First-principles data

r2SCAN meta-GGA predicts that substitutional Al on Ti sites at the (131) twin boundary of C54-TiSi$_{2}$ (on the Ti site 0.4 Å from the boundary plane, 1 solute atom per 0.73 nm², a < b < c setting) (remark: not checked against measurements) has an energy change on moving the solute from a substitutional site in bulk TiSi$_{2}$ to the segregation site of -0.15 eV.